{"compound": "an O vacancy with added N near the interface of amorphous HfO2 on amorphous InGaZn4O7", "system": "1.8 Å into the amorphous InGaZn4O7 from interface 1", "method": "HISS", "remark": "one site in one model; a lower structure may be missing; includes a wider rearrangement of the stack; not checked against measurements", "binding energy (positive if bound) relative to a free N atom (charge +2 before and after) [eV]": 1.77, "binding energy (positive if bound) relative to a free N atom (Fermi level at the VBM of amorphous InGaZn4O7) [eV]": 6.78, "binding energy (positive if bound) relative to a free N atom (Fermi level at mid-gap of amorphous InGaZn4O7) [eV]": 3.38}
{"compound": "the gas-phase dissociative ionization e⁻ + AsH2(iPr) → AsH(iPr)⁺ (rearranged) + H + 2 e⁻", "method": "PBE0-D3(BJ)//ωB97X-D3(BJ)", "remark": "not checked against measurements", "thermochemical threshold energy at 0 K [eV]": 10.72}
{"compound": "amorphous hydrogenated silicon-rich nitride (SiN:H) with 13 atomic percent hydrogen (simulation cell Si52N56H16)", "system": "reaction Si-H + H2O → Si-OH + H2 of one molecule with one Si-H bond, at one 1.48 Å bond picked as typical, with the attacked Si bonded to 1 H and 3 N, and the leaving H to 1 Si, with the molecule beside it, before it reacts", "method": "r2SCAN+rVV10", "remark": "the glass is a bond-switching model", "Bader charge of the attacked Si [e]": 3.01, "Bader charge of the leaving H [e]": -0.67, "Bader charge of the molecule's O [e]": -1.25, "Bader charge of the transferred H [e]": 0.61}
{"compound": "monoclinic HfO2", "space_group": "P21/c, no. 14", "system": "Fe in an interstitial position", "method": "DFT-r2SCAN", "Bader charge of the Fe atom (defect charge +4) [e]": 1.76, "Bader charge of the Fe atom (defect charge +3) [e]": 1.50, "Bader charge of the Fe atom (defect charge 0) [e]": 0.58, "Bader charge of the Fe atom (defect charge -1) [e]": 0.23, "Bader charge of the Fe atom (defect charge -2) [e]": -0.09}
{"compound": "CH3CH2CH adsorbed on Si-terminated C54-TiSi2(111)", "method": "r2SCAN+rVV10//rev-vdW-DF2", "remark": "the same calculation in rev-vdW-DF2 missed its lab check", "formation energy (against CH4(g) and H2(g)) [eV]": 2.29}
{"compound": "low-density a-InGaZnO4 (ρ = 4.75 g/cm³)", "system": "O atom (bonded to 1 In and 2 Ga; 3.86 Å from the defect) at interstitial H (charge +1; as a hydroxyl; nearest metals Ga at 2.5 Å, Ga at 2.5 Å, Zn at 2.6 Å, In at 2.9 Å and In at 3.2 Å)", "method": "LAK on r2SCAN geometries", "remark": "such values missed their lab check; a learned potential made the glass; the structure isn't a minimum in HSE06", "quadrupole coupling C_Q of ¹⁷O [MHz]": 4.87}
{"compound": "an O vacancy near the interface of amorphous Al2O3 on amorphous In3GaZn2O8", "system": "2.6 Å into the amorphous In3GaZn2O8 from interface 1, total charge 0, reaction: the O vacancy + H2 → 2 H on its cations", "method": "DFT-HSE06", "remark": "one path at one site in one model; not checked against measurements", "reverse barrier [eV]": 0.99}
{"compound": "Y,Ta-codoped polar orthorhombic ZrO2 (Pca2₁) with 6.25% Y and 6.25% Ta on the cation sites", "system": "(001) film, -2% biaxial strain, Zr28Y2Ta2O64 SQS cell, single domain, axis 1 = long axis, axis 3 ∥ P (fluorite reference)", "method": "r2SCAN+rVV10", "clamped-ion piezoelectric constant e33 [C/m²]": 0.69, "internal-strain part of the piezoelectric constant e33 [C/m²]": -1.72, "clamped-ion elastic constant C33 [GPa]": 438}
{"compound": "free-standing (011) slab of polar orthorhombic (Pca21) Hf0.5Zr0.5O2 with 8 cation layers", "system": "[001] polar axis, Hf and Zr on alternating atomic planes, HCl adsorbed on both surfaces at 1 per 37 Å² each", "method": "r2SCAN+rVV10", "remark": "not checked against measurements; it may have no barrier to the lower form; sensitive to the arrangement of H; only metastable; the k-mesh can miss a band edge", "ionisation energy (polarization's positive face) [eV]": 5.63, "ionisation energy (polarization's negative face) [eV]": 8.24, "electron affinity (polarization's positive face) [eV]": 2.73, "electron affinity (polarization's negative face) [eV]": 5.34, "calculated band gap (counting any surface states) [eV]": 2.90}
{"compound": "amorphous multicomponent oxide with In, Ga and Zn cations in a mole ratio of 3:1:2", "system": "O atom (bonded to 1 In, 1 Ga and 2 Zn; 2.61 Å from the defect) at interstitial H (charge -1; as H on metal; nearest metals In at 1.7 Å, Ga at 1.9 Å, Zn at 2.9 Å, Ga at 3.0 Å and Ga at 3.2 Å)", "method": "HSE06 on r2SCAN geometries", "remark": "such values missed their lab check; a learned potential made the glass; usually not the lowest form at this charge", "quadrupole coupling C_Q of ¹⁷O [MHz]": -3.01}
{"compound": "(101) surface of α-cristobalite SiO2 with a single-silanol density of 4.9 nm⁻²", "system": "C atom (in C6H14O3V; bonded to 3 H and C; one of 4 alike) of the adsorbed product of the step O-H* + VO(OiPr)3 → O-VO(OiPr)2* + iPrOH, surface concentration Γ = 0.61 nm⁻²", "method": "HSE06 ΔSCF on r2SCAN+rVV10 geometries", "remark": "not checked against measurements; the product may have lower forms", "core-level C 1s binding-energy shift (relative to C bonded to 3 H and C in gaseous VO(OiPr)3) [eV]": 0.19}
{"compound": "Mo", "space_group": "Im-3m, no. 229", "system": "Ag_Mo at a ⟨100⟩-type edge dislocation, slip vector ⟨100⟩ on (011), line sense along ⟨011⟩, one defect per 8.9 Å of dislocation length", "method": "DFT-PBEsol", "distance from Ag to its nearest atom (in the bulk) [Å]": 2.77, "Löwdin charge of Ag (in the bulk) [e]": 0.56}
{"compound": "clean AlAs(110) surface", "system": "neutral Zn atom on Al's site, cell cross-section 1.36 nm² parallel to the surface", "method": "rev-vdW-DF2//r2SCAN+rVV10", "remark": "r2SCAN+rVV10 missed its lab check; may include the trapping of the dopant's carrier", "segregation energy from the sixth atomic layer to the top atomic layer (negative if favourable) [eV]": -0.42, "segregation energy from the sixth atomic layer to the second atomic layer (negative if favourable) [eV]": 0.06, "segregation energy from the sixth atomic layer to the third atomic layer (negative if favourable) [eV]": -0.02, "segregation energy from the sixth atomic layer to the fourth atomic layer (negative if favourable) [eV]": 0.00}
{"compound": "clean W(110)", "system": "reaction [C2H3O2]* + Mo(C6H6)2 → [C2H3O2]Mo(C6H6)* + C6H6 at a full inhibitor layer of acetic acid (bound by AcOH → C2H3O2* + ½ H2; 7.4 per nm²), less one molecule per cell,, surface cell area 1.48 nm², p = 10 Pa", "method": "transition-state theory on r2SCAN+rVV10", "remark": "not checked against measurements; a lower path may exist; from a constrained structure, not a true saddle; the top may be a constrained point on the way into the layer; the true top may be higher; with estimated vibrations", "Arrhenius activation energy of the reaction from the adsorbed state (250 °C) [eV]": 2.74, "log10 of the prefactor of the reaction from the adsorbed state in s⁻¹ (250 °C)": 11.9, "log10 of the rate constant of the reaction from the adsorbed state in s⁻¹ (250 °C)": -14.5}
{"compound": "gas-phase ion-pair formation e⁻ + PH2Me → PHMe⁺ + H⁻ + e⁻", "method": "r2SCAN-D4//ωB97X-D3(BJ)", "remark": "not checked against measurements", "thermochemical threshold energy at 0 K [eV]": 11.49}
{"compound": "gas-phase dissociative electron attachment e⁻ + Sc(OMe)3 → Sc(OMe)2⁻ + OCH3", "method": "B2GP-PLYP-D3(BJ)//ωB97X-D3(BJ)", "remark": "not checked against measurements", "thermochemical threshold energy at 0 K [eV]": 4.29}
{"compound": "substitutional nitrogen at the O site in the 180° polarization domain wall lying on (010) in Pca2_1 Hf0.5Zr0.5O2", "system": "with the tetragonal pattern reversed and the polar layers in register, which is locally Pbca, cations ordered in planes that alternate along c, at +1% biaxial strain across the polar axis, charge -1, defect at (0.25, 0.75, 0.25) of the non-polar parent's cell, 3-fold O site, one defect per 53 Å² of wall", "method": "r2SCAN on r2SCAN+rVV10 geometries", "remark": "not checked against measurements; uncorrected for its images' field, which can attract the wall", "binding energy to the wall (positive if they attract) [eV]": 0.063, "size of its energy difference between the two domains [eV]": 0.000}
{"compound": "Ga_Pd in Pd(100) (site depth 3.9 Å)", "method": "r2SCAN+rVV10 on rescaled rev-vdW-DF2 geometries", "remark": "the same calculation in rev-vdW-DF2 missed its lab check on pure metals", "substitution energy (Ga taken from gaseous GaH3 minus 3/2 H2, Pd returned to solid Pd) [eV]": -3.77}
{"compound": "gas-phase reaction RhCl(cod) + NH3 → Rh(NH2)(cod) + HCl", "system": "cod: 1,5-cyclooctadiene", "method": "CCSD(T)//PBE0-D3(BJ)", "remark": "not checked against measurements", "reaction enthalpy at 298 K [kJ/mol]": 124.5}
{"compound": "4H-SiC", "space_group": "P63mc", "system": "Au on C's site, on the 2b site with 4 Si neighbours at a mean 1.88 Å", "method": "DFT-r2SCAN", "remark": "the spin is unsure", "unpaired electrons (charge +3)": 0.0, "unpaired electrons (charge +2)": 1, "unpaired electrons (charge 0)": 1, "local moment on the Au atom (charge +2, in its PAW sphere) [μB]": 0.14, "local moment on the Au atom (charge 0, in its PAW sphere) [μB]": 0.17}
{"compound": "Si3Ge (P-4m2) with Bi on 4.17% of the Si sites (1.5×10²¹ cm⁻³)", "system": "ordered alloy, periodic array of neutral dopants, site beside 2 Si and 2 Ge, at the undoped r2SCAN lattice, site symmetry mm2, no spin-orbit coupling", "method": "TASK on r2SCAN geometries", "remark": "not checked against measurements; another form is close in energy, and other methods may prefer it", "Fermi level above the conduction band edge (undoped host with as many electrons in rigid bands) [eV]": 0.611, "density of states at the Fermi level (undoped host with as many electrons in rigid bands) [per eV per cm³]": 6.1e+21}
{"compound": "Ca-substituted polar orthorhombic ZrO2 with Ca on 3.12% of cation sites and 1.56% of the O sites vacant to compensate it", "system": "(111) film, +1% biaxial strain, Zr31CaO63 SQS cell, single domain, axis 1 = long axis, axis 3 ∥ P (fluorite reference)", "method": "DFT-PBEsol", "remark": "not checked against measurements", "piezoelectric constant d33,f of a clamped film (along its normal) [pm/V]": -1.17}
{"compound": "CH2OH* on Al-terminated Al3Ti(110)", "method": "rev-vdW-DF2", "remark": "this method missed its lab check", "formation energy (against CH4(g), H2O(g) and H2(g)) [eV]": 0.98}
{"compound": "the gas-phase dissociation SiCl2(NH3) → SiCl2 + NH3", "method": "CCSD(T)//ωB97X-D3(BJ)", "remark": "not checked against measurements", "bond dissociation energy at 0 K [eV]": 0.83}